Calculated properties

An O atom (bonded to 4 Zn; 3.93 Å from the defect) at an O vacancy holding two H (charge +2; as one H on metal and a hydroxyl; the missing O was bonded to 2 Ga and 1 Zn; nearest metals Ga at 1.7 Å, Ga at 2.1 Å, Zn at 2.2 Å, Zn at 3.3 Å and Zn at 3.5 Å) in amorphous Ga-Zn oxide (Ga:Zn = 1:1) was studied in HSE06 on r2SCAN geometries (remark: such values missed their lab check; a learned potential made the glass), where its quadrupole coupling C_Q of ¹⁷O equals 1.86 MHz.

The reaction La* + AlCl3(g) → [1 Al in La's place]* + LaCl3(g) at a top La atom (originally bonded to 6 O) on bare (0001) surface of hexagonal La2O3 (cell area 1.20 nm²) was studied in RPBE//r2SCAN+rVV10 (remark: not checked against measurements), where its reaction energy of the conversion equals 0.30 eV.

The reaction Si-O + HBr → Si-Br + H-O of one molecule with one Si-O bond in organosilicate glass (SiCOH) with CH2 as a quarter of its bridges (modelled as Si32C16O48H32) (at one 1.62 Å bond picked as typical, with the attacked Si bonded to 4 O, and the leaving O to 2 Si at an angle of 144° to the bond) was studied in transition-state theory on r2SCAN+rVV10 (remark: not checked against measurements; the glass is a bond-switching model; the attacked bond doesn't fully break; no tunnelling or back reaction), where its log10 of the prefactor in s⁻¹ (including the zero-point term, 900 °C) equals 12.1.

H2S on hydroxyl-covered wurtzite ZnO (10-10) with μ1-OH, bridging OH and H2O densities of 3.0, 3.0 and 3.0 nm⁻², respectively (coverage 0.75 per nm², reacted: split into SH (on Zn) and H (on O), 1 S-H bond opened) was studied in RPBE-D3//r2SCAN+rVV10 (remark: not checked against measurements; other products may be lower), where its reactive adsorption energy from the gas (negative if exothermic) equals -0.55 eV.

Within r2SCAN+rVV10 on r2SCAN geometries, (111) cleavage with F occupying interstitial sites on the fracture plane in aluminum (Fm-3m, no. 225) (3.63 F atoms/nm² (1 per 4 primitive surface cells), charge-neutral supercell, cleaved between atomic layers 2.30 Å apart) (remark: not checked against measurements) is found to have a change in the rigid work of separation per F atom (from the pure crystal's) of -1.56 eV, a peak traction (in rigid separation, estimated at r2SCAN's peak opening) of 6.06 GPa and a relative change in the peak traction (from the pure crystal's, estimated at r2SCAN's peak opening) of -56.7 %.

Within PBE0-D3(BJ)//ωB97X-D3(BJ), the unimolecular gas-phase decomposition of WF5(NCO) to WF5 + NCO (remark: not checked against measurements) is found to have a bond dissociation energy at 0 K of 3.78 eV.

A Ga atom (bonded to 5 O; 3.66 Å from the defect) at an O vacancy (charge 0; the missing O was bonded to 1 In and 3 Zn; nearest metals In at 1.4 Å, Zn at 1.7 Å, Zn at 2.1 Å, Zn at 2.4 Å and Ga at 3.7 Å) in a-InGaZnO4 (cooling rate 270 K/ps) was studied in r²SCAN (remark: not checked against measurements; a learned potential made the glass; with the core hole its sign may differ), where its initial-state Ga 1s binding-energy shift (relative to its element's mean in the defect-free film) equals -0.15 eV and its initial-state Ga 1s binding-energy shift (relative to the same atom without the defect) equals 0.14 eV.

antipolar orthorhombic Pbca ZrO2 with an aluminum cation fraction of 18.8% and a compensating oxygen-vacancy concentration of 4.69% of O sites (zero external stress, random alloy modelled by one Zr26Al6O61 SQS) was studied in HSE06 on r2SCAN+rVV10 geometries (remark: not checked against measurements), where its computed band gap (counting any defect levels) equals 5.14 eV.

the loss of Br⁻ from AsClBr2 on gas-phase electron attachment to leave neutral AsClBr was studied in ωB97M-V//ωB97X-D3(BJ) (remark: not checked against measurements), where its thermochemical threshold energy at 0 K equals -0.77 eV.

Within PBEsol + defect scattering theory, Hf vacancy in HfAl (Cmcm) (remark: not checked against measurements) is found to have a residual resistivity in the dilute limit (averaged over directions) of 44.3 μΩ cm per at.%.

the gas-phase dissociative electron attachment e⁻ + HiPr-fmd → CH3CHNCHNHCH(CH3)2⁻ + CH3 (parent molecule: N,N'-diisopropylformamidine) was studied in B2GP-PLYP-D3(BJ)//ωB97X-D3(BJ) (remark: not checked against measurements), where its thermochemical threshold energy at 0 K equals 3.24 eV.

The reaction Ru(EtCp)* + H2 → RuH* + EtCpH on methylated amorphous SiO2 (a model of SiOCH), with 2.8 Si-CH3 and 1.4 OH per nm², carrying the product of O-H* + Ru(EtCp)(dmpd) → O-Ru(EtCp)* + Hdmpd (supercell area of 1.45 nm²) was studied in optB88-vdW//r2SCAN+rVV10 (remark: not checked against measurements; one patch of a glass that a learned potential made; the precursor's own reaction is doubtful; the slab may have a lower form), where its reaction energy (from the separated reactants to the separated products, with the surface annealed) equals 3.31 eV.

The (6 -1 1) free surface of ruthenium aluminide (Pm-3m, no. 221) (unreconstructed, vicinal to Al-ended (100), lowest-energy edge termination in PBEsol at midway chemical potentials, whose least coordinated atom is Al with 6 neighbours, stoichiometric) was studied in r2SCAN+rVV10 on rescaled PBEsol geometries (remark: not checked against measurements), where its work function equals 3.78 eV.

Within optB88-vdW//rev-vdW-DF2, the elementary step CH3O* + * → HCHO* + H* on Ru(0001) (remark: the same calculation in rev-vdW-DF2 missed its lab check) is found to have an activation barrier from the adsorbed reactant of 0.79 eV.

the Σ33(714) symmetric tilt grain boundary with a [11-2] tilt axis in BCC Nb was studied in GGA-PBEsol (remark: the same calculation in r2SCAN missed its lab check), where its grain boundary energy equals 1.352 J/m².

Within r2SCAN+rVV10, a Ru interstitial (Ru_i) in h-boron nitride is found to have a distance from the Ru atom to its nearest neighbour, N (charge +2) of 2.22 Å, a distance from the Ru atom to its nearest neighbour, N (charge +1) of 2.25 Å, a distance from the Ru atom to its nearest neighbour, B (charge 0) of 2.36 Å, a distance from the Ru atom to its nearest neighbour, B (charge -1) of 2.14 Å and a distance from the Ru atom to its nearest neighbour, B (charge -2) of 2.05 Å.

Within GGA-PBEsol, a kink in the close-packed type-B ledge, whose riser is a triangular microfacet, on the (111) surface of iridium (Fm-3m, no. 225) (from the unreconstructed (9 11 5) vicinal surface, kink spacing 6.8 Å, terrace width 7.8 Å) is found to have a lowering of the kink energy by relaxation of 86 meV and a number of missing neighbours per kink (within 3.25 Å, beyond the straight step's) of 1.

The jump of one solute Ag atom into a neighboring Rh vacancy in Rh (Fm-3m) (2.69 Å jump with fractional vector 0, 0.5, 0.5) was studied in RPBE + a wind-force scattering model (remark: the same calculation in r2SCAN missed its lab check; the calculated sign isn't robust; its sign is often wrong in transition metals), where its electron-wind coefficient K, the wind's effective charge times the resistivity (negative if pushed along the electron flow) (current along the jump) equals 0.000 μΩ cm.

Within PBEsol ΔSCF on r2SCAN+rVV10 geometries, a surface Mo atom (bonded to O and 10 Mo, and to O of the adsorbate; 1.1 Å below the adsorbate-free surface's top heavy atom; one of 2 alike) beside reacted SiMe3(OEt) (split into C3H9Si (on O) and C2H5O (on Mo)) on Mo(110), with half a layer of O in threefold hollows (2×1) (coverage 0.89 per nm²) (remark: its lab check passed, but had no case like this; other products may be lower) is found to have a core-level Mo 3d5/2 binding energy (from the Fermi level, calibrated to one measured line) of 228.11 eV and a core-level Mo 3d5/2 binding-energy shift (relative to the substrate's own line) of 0.21 eV.

Within r2SCAN+rVV10, the reaction N-AlEt2* + N2H4 → N-AlEt(NHNH2)* + C2H6 (co-reactant's ligand exchange; following N-H* + AlEt3 → N-AlEt2* + C2H6; the grafted Al is bonded to one N and one NH2 of the surface) on NH2/H-terminated AlN(10-10), with one NH2 per surface Al and one H per surface N (surface supercell of 0.93 nm²) is found to have a Bader charge of the reacting Al atom at the transition state of 2.47 e, a Bader charge of the reacting C atom at the transition state of -0.46 e, a Bader charge of the reacting N atom at the transition state of -1.03 e and a Bader charge of the reacting H atom at the transition state of 0.41 e.

a pair of neutral Ar and Xe atoms in vacuum (energies in the center-of-mass system, collision at zero impact parameter, lowest state found) was studied in scalar-relativistic ωB97M-V (remark: the same calculation in r2SCAN missed its lab check on noble gases' repulsion below 80 eV), where its distance of closest approach (at 1000 eV) equals 0.602 Å and its distance of closest approach (at 3000 eV) equals 0.4066 Å.

Within r²SCAN, a Ga atom (bonded to 4 O at 1.81 to 1.90 Å) in amorphous phase of In-Ga-Zn-O with 1:2:1 cation stoichiometry (quenched structure 3, no defects) (remark: such values missed their lab check; a learned potential made the glass) is found to have a quadrupole coupling C_Q of ⁷¹Ga of -25.9 MHz and a field-gradient asymmetry η of 0.24.

Within transition-state theory on optB88-vdW//r2SCAN+rVV10, tricarbonyl(trimethylenemethane)ruthenium adsorbed on a full inhibitor layer of (dimethylamino)trimethylsilane (bound by SiMe3(NMe2) → SiC5H14N* + ½ H2; 2.0 per nm²), less one molecule per cell, on Co (0001), bare (in-plane cell area 1.47 nm², pressure of the gas 10 Pa) (remark: not checked against measurements; with estimated vibrations) is found to have a log10 of the equilibrium fractional coverage by the intact molecule, ignoring reactions (250 °C) of 0.0.

gaseous CH2=CMeCOOMe (name: methyl methacrylate) was studied in ωB97M-V//ωB97X-D3(BJ) (remark: not checked against measurements; the ion is at best metastable), where its anion vertical detachment energy equals 0.22 eV.